Ga6S2OSe6 (space group Imm2, no. 44), at the lattice parameters of Al6S2OSe6 by SCAN -> calculated lowest direct band-gap energy E_dir 2.042 eV